Relaxed structures from a DFT study of the reaction AlMe2(OiPr) → AlMe(OiPr)* + Me* (dissociative adsorption) on bare wurtzite ZnO(10-10)

They can include metastable forms and reference structures, such as a clean host or a free molecule. Learned potentials proposed many of the starting structures, and made any amorphous part.

A slab (AlC5H13O65Zn64), relaxed in r2SCAN+rVV10 with the first 64 atoms held:
148
Lattice="12.9027 0 0 0 10.3924 0 0 0 27.5" pbc="T T F"
O 1.611 1.972 6
O 4.837 1.972 6
O 8.062 1.972 6
O 11.288 1.972 6
O 1.611 7.168 6
O 4.837 7.168 6
O 8.062 7.168 6
O 11.288 7.168 6
Zn 1.607 0.163 6.344
Zn 4.833 0.163 6.344
Zn 8.059 0.163 6.344
Zn 11.284 0.163 6.344
Zn 1.607 5.359 6.344
Zn 4.833 5.359 6.344
Zn 8.059 5.359 6.344
Zn 11.284 5.359 6.344
Zn 3.224 2.578 6.815
Zn 6.45 2.578 6.815
Zn 9.675 2.578 6.815
Zn 12.901 2.578 6.815
Zn 3.224 7.774 6.815
Zn 6.45 7.774 6.815
Zn 9.675 7.774 6.815
Zn 12.901 7.774 6.815
O 3.22 4.541 6.964
O 6.446 4.541 6.964
O 9.671 4.541 6.964
O 12.897 4.541 6.964
O 3.22 9.737 6.964
O 6.446 9.737 6.964
O 9.671 9.737 6.964
O 12.897 9.737 6.964
O 0.003 1.941 8.765
O 3.228 1.941 8.765
O 6.454 1.941 8.765
O 9.68 1.941 8.765
O 0.003 7.137 8.765
O 3.228 7.137 8.765
O 6.454 7.137 8.765
O 9.68 7.137 8.765
Zn -0.001 5.179 8.878
Zn 3.225 5.179 8.878
Zn 6.45 5.179 8.878
Zn 9.676 5.179 8.878
Zn -0.001 10.376 8.878
Zn 3.225 10.376 8.878
Zn 6.45 10.376 8.878
Zn 9.676 10.376 8.878
Zn 1.616 2.556 9.675
Zn 4.841 2.556 9.675
Zn 8.067 2.556 9.675
Zn 11.293 2.556 9.675
Zn 1.616 7.752 9.675
Zn 4.841 7.752 9.675
Zn 8.067 7.752 9.675
Zn 11.293 7.752 9.675
O 1.612 4.53 9.758
O 4.838 4.53 9.758
O 8.064 4.53 9.758
O 11.289 4.53 9.758
O 1.612 9.726 9.758
O 4.838 9.726 9.758
O 8.064 9.726 9.758
O 11.289 9.726 9.758
O 11.286 1.935 11.548
O 11.258 7.11 11.529
O 4.839 1.931 11.578
O 8.099 1.924 11.582
O 1.633 1.956 11.552
Zn 11.245 5.145 11.637
Zn 1.641 5.176 11.628
Zn 4.849 5.165 11.643
Zn 8.076 5.155 11.648
O 1.621 7.146 11.568
O 8.073 7.138 11.566
O 4.826 7.153 11.584
Zn 1.656 10.388 11.588
Zn 11.227 10.368 11.587
Zn 4.827 10.346 11.667
Zn 8.076 10.341 11.668
O 0.002 9.638 12.321
Zn 12.891 2.686 12.359
Zn 9.716 2.549 12.545
Zn 3.231 2.6 12.469
Zn 6.477 2.57 12.451
O 6.453 4.534 12.549
O 0.004 4.622 12.517
Zn 12.854 7.665 12.463
Zn 3.211 7.796 12.466
Zn 6.468 7.774 12.455
Zn 9.703 7.766 12.495
O 9.665 4.507 12.562
O 3.236 4.561 12.567
O 6.445 9.738 12.58
O 9.703 9.742 12.615
O 3.184 9.766 12.638
Zn 12.828 0.011 14.018
O 0.047 1.919 14.156
O 9.726 7.136 14.344
O 6.474 1.94 14.383
O 9.778 1.869 14.445
O 3.199 1.965 14.404
O 6.449 7.144 14.379
O 3.158 7.231 14.422
O 12.827 7.204 14.386
Zn 3.207 5.224 14.509
Zn 6.481 5.163 14.502
Zn 9.728 5.16 14.518
Zn 12.858 5.214 14.484
Zn 6.459 10.361 14.542
Zn 3.155 0.023 14.567
Zn 9.759 10.295 14.58
Zn 8.149 2.714 14.976
Zn 1.541 2.793 14.962
Zn 4.852 2.782 14.958
Zn 8.118 7.9 14.988
Zn 1.52 7.996 14.998
Zn 4.849 7.967 14.978
Zn 11.436 2.567 15.295
O 11.317 4.436 15.254
O 8.087 4.532 15.3
O 1.588 4.606 15.29
O 4.83 4.599 15.287
O 8.095 9.727 15.329
O 4.781 9.785 15.33
O 11.523 9.744 15.377
O 1.339 9.882 15.435
Zn 11.256 7.645 15.595
Al 12.791 10.212 16.583
O 12.414 1.577 16.806
H 10.034 6.232 17.315
C 10.809 7.001 17.396
H 0.011 4.132 17.452
H 10.508 3.359 17.563
H 11.667 6.545 17.893
H 10.436 7.808 18.031
H 10.134 1.705 18.134
C 12.241 2.196 18.11
H 1.304 3.095 18.084
H 0.503 8.256 18.133
C 0.26 3.392 18.217
C 10.781 2.574 18.28
C 0.23 9.307 18.271
H 1.069 9.786 18.787
H 12.512 1.447 18.863
H 12.28 9.313 18.954
H 0.163 3.863 19.197
H 10.599 2.974 19.279

A slab (AlC5H13O65Zn64), relaxed in r2SCAN+rVV10 with the first 64 atoms held:
148
Lattice="12.9027 0 0 0 10.3924 0 0 0 27.5" pbc="T T F"
O 1.611 1.972 6
O 4.837 1.972 6
O 8.062 1.972 6
O 11.288 1.972 6
O 1.611 7.168 6
O 4.837 7.168 6
O 8.062 7.168 6
O 11.288 7.168 6
Zn 1.607 0.163 6.344
Zn 4.833 0.163 6.344
Zn 8.059 0.163 6.344
Zn 11.284 0.163 6.344
Zn 1.607 5.359 6.344
Zn 4.833 5.359 6.344
Zn 8.059 5.359 6.344
Zn 11.284 5.359 6.344
Zn 3.224 2.578 6.815
Zn 6.45 2.578 6.815
Zn 9.676 2.578 6.815
Zn 12.901 2.578 6.815
Zn 3.224 7.774 6.815
Zn 6.45 7.774 6.815
Zn 9.676 7.774 6.815
Zn 12.901 7.774 6.815
O 3.22 4.541 6.964
O 6.446 4.541 6.964
O 9.672 4.541 6.964
O 12.897 4.541 6.964
O 3.22 9.737 6.964
O 6.446 9.737 6.964
O 9.672 9.737 6.964
O 12.897 9.737 6.964
O 0.003 1.941 8.765
O 3.228 1.941 8.765
O 6.454 1.941 8.765
O 9.68 1.941 8.765
O 0.003 7.137 8.765
O 3.228 7.137 8.765
O 6.454 7.137 8.765
O 9.68 7.137 8.765
Zn -0.001 5.179 8.878
Zn 3.225 5.179 8.878
Zn 6.45 5.179 8.878
Zn 9.676 5.179 8.878
Zn -0.001 10.376 8.878
Zn 3.225 10.376 8.878
Zn 6.45 10.376 8.878
Zn 9.676 10.376 8.878
Zn 1.616 2.556 9.675
Zn 4.841 2.556 9.675
Zn 8.067 2.556 9.675
Zn 11.293 2.556 9.675
Zn 1.616 7.752 9.675
Zn 4.841 7.752 9.675
Zn 8.067 7.752 9.675
Zn 11.293 7.752 9.675
O 1.612 4.53 9.758
O 4.838 4.53 9.758
O 8.064 4.53 9.758
O 11.289 4.53 9.758
O 1.612 9.726 9.758
O 4.838 9.726 9.758
O 8.064 9.726 9.758
O 11.289 9.726 9.758
O 11.275 1.938 11.547
O 1.623 1.952 11.549
O 1.652 7.114 11.528
O 4.839 1.917 11.57
O 8.098 1.935 11.587
Zn 8.061 5.15 11.646
Zn 1.664 5.15 11.636
Zn 4.834 5.164 11.648
Zn 11.265 5.173 11.629
O 4.82 7.146 11.569
O 8.062 7.138 11.575
O 11.289 7.145 11.571
Zn 1.667 10.384 11.584
Zn 11.238 10.37 11.595
Zn 4.811 10.332 11.676
Zn 8.061 10.352 11.661
O 0 9.64 12.328
Zn 12.888 2.69 12.353
Zn 3.229 2.557 12.487
Zn 6.459 2.567 12.452
Zn 9.712 2.584 12.526
O 6.45 4.531 12.549
O 0.006 4.627 12.519
Zn 0.058 7.669 12.462
Zn 3.196 7.791 12.498
Zn 6.434 7.772 12.457
Zn 9.677 7.773 12.454
O 3.243 4.515 12.571
O 9.675 4.547 12.559
O 6.445 9.736 12.579
O 9.694 9.741 12.613
O 3.176 9.766 12.643
Zn 0.088 0.018 14.022
O 0.018 1.932 14.148
O 3.193 1.876 14.402
O 6.459 1.934 14.382
O 9.768 1.957 14.445
O 6.437 7.142 14.38
O 0.1 7.204 14.392
O 3.155 7.195 14.355
O 9.709 7.151 14.394
Zn 9.698 0.013 14.532
Zn 9.728 5.131 14.517
Zn 0.012 5.204 14.486
Zn 3.206 5.231 14.515
Zn 6.451 5.161 14.501
Zn 6.411 10.356 14.543
Zn 3.085 10.305 14.631
Zn 11.347 7.91 14.936
Zn 1.559 2.725 14.969
Zn 4.807 2.743 14.964
Zn 8.099 2.742 14.977
Zn 4.787 7.919 14.999
Zn 8.058 7.943 14.972
Zn 11.449 2.63 15.294
O 1.609 4.533 15.282
O 11.337 4.516 15.296
O 4.825 4.558 15.291
O 8.079 4.565 15.298
O 4.77 9.747 15.339
O 8.086 9.762 15.317
O 11.47 9.791 15.31
O 1.286 9.898 15.51
Zn 1.618 7.683 15.626
Al 12.73 10.218 16.574
O 12.389 1.593 16.798
H 3.021 6.465 17.357
C 2.166 7.143 17.429
H 12.834 4.157 17.458
H 10.448 3.295 17.61
H 1.37 6.602 17.944
H 1.267 3.153 18.041
H 2.449 8.004 18.038
C 12.232 2.194 18.112
H 12.399 8.139 18.051
H 10.145 1.635 18.194
C 0.219 3.415 18.207
C 12.495 9.215 18.226
C 10.766 2.524 18.323
H 11.579 9.539 18.731
H 12.544 1.448 18.851
H 0.416 9.327 18.936
H 0.138 3.872 19.196
H 10.597 2.92 19.326
